Computed values

wz-Al0.75Sc0.25N with a cation-site Y concentration of 2.08%, stress-free, one quasi-random Al35Sc12YN48 cell; DFT-LDA (remark: the same calculation in r2SCAN+rVV10 missed its lab check); thickness coupling coefficient kt² 19.2 %
Ca/Ti co-substituted wurtzite GaN with cation-site fractions of 8.33% Ca and 8.33% Ti, (0001) film at +2% biaxial strain, one quasi-random Ga40Ca4Ti4N48 cell; DFT (PBEsol) (remark: not checked against measurements); thickness coupling coefficient kt² 6.2 %
wz-GaN with a cation-site B concentration of 16.7%, stress-free, one quasi-random Ga40B8N48 cell; DFT (PBEsol) (remark: not checked against measurements; functionals disagree widely); thickness coupling coefficient kt² 0.3 %
wurtzite GaN with Be on 16.7% of the cation sites and Zr on 16.7% of the cation sites, stress-free, one quasi-random Ga32Be8Zr8N48 cell; DFT (PBEsol) (remark: not checked against measurements); thickness coupling coefficient kt² 9.6 %
wz-AlN with a cation-site Y concentration of 33.3%, (0001) film at -1% biaxial strain, one quasi-random Al32Y16N48 cell; r2SCAN meta-GGA (remark: the same calculation in r2SCAN+rVV10 missed its lab check); thickness coupling coefficient kt² 10.8 %
wurtzite AlN with Zn on 16.7% of the cation sites and Zr on 16.7% of the cation sites, (0001) film at -1% biaxial strain, one quasi-random Al32Zn8Zr8N48 cell; r²SCAN+rVV10 (remark: this method missed its lab check); thickness coupling coefficient kt² 8.8 %
wz-AlN with O impurities on 12.5% of anion lattice sites, compensated by vacancies on 4.17% of cation lattice sites, stress-free, Al46N42O6 cell; r2SCAN meta-GGA (remark: the same calculation in r2SCAN+rVV10 missed its lab check); thickness coupling coefficient kt² 6.2 %
wurtzite GaN with Mg on 16.7% of the cation sites and Hf on 16.7% of the cation sites, (0001) film at +2% biaxial strain, one quasi-random Ga32Mg8Hf8N48 cell; DFT-LDA (remark: not checked against measurements); thickness coupling coefficient kt² 19.1 %
Zn/Zr co-substituted wurtzite GaN with cation-site fractions of 25% Zn and 25% Zr, stress-free, one quasi-random Ga24Zn12Zr12N48 cell; r2SCAN meta-GGA (remark: not checked against measurements); thickness coupling coefficient kt² 16.0 %
wurtzite-type AlN containing Ge at 12.5% of cation sites and charge-balancing cation vacancies at 4.17% of cation sites, stress-free, one quasi-random Al40Ge6N48 cell; DFT (PBEsol) (remark: the same calculation in r2SCAN+rVV10 missed its lab check); thickness coupling coefficient kt² 7.3 %
wurtzite GaN with Mg on 33.3% of the cation sites and Ta on 16.7% of the cation sites, stress-free, one quasi-random Ga24Mg16Ta8N48 cell; DFT (PBEsol) (remark: not checked against measurements); thickness coupling coefficient kt² 12.4 %
wz-AlN with a cation-site Sc concentration of 16.7%, (0001) film at -2% biaxial strain, one quasi-random Al40Sc8N48 cell; r2SCAN meta-GGA (remark: the same calculation in r2SCAN+rVV10 missed its lab check); thickness coupling coefficient kt² 6.0 %
wurtzite AlN with Y on 8.33% of the cation sites, with the dopants filling whole columns along c, stress-free, Al44Y4N48 cell; r²SCAN+rVV10 (remark: this method missed its lab check); thickness coupling coefficient kt² 7.0 %
wurtzite Al0.67Sc0.33N alloyed with Be at 2.08% of the metal sites and O at 2.08% of the non-metal sites, stress-free, one quasi-random Al31Sc16BeN47O cell; HSE06 hybrid DFT (remark: the same calculation in r2SCAN+rVV10 missed its lab check); thickness coupling coefficient kt² 22.0 %
Ga/La co-substituted wurtzite AlN with cation-site fractions of 8.33% Ga and 8.33% La, stress-free, one quasi-random Al40Ga4La4N48 cell; r2SCAN meta-GGA (remark: the same calculation in r2SCAN+rVV10 missed its lab check); thickness coupling coefficient kt² 5.9 %
wz-Al0.75Sc0.25N with a cation-site La concentration of 16.7%, (0001) film at -1% biaxial strain, one quasi-random Al28Sc12La8N48 cell; r2SCAN meta-GGA (remark: the same calculation in r2SCAN+rVV10 missed its lab check); thickness coupling coefficient kt² 8.0 %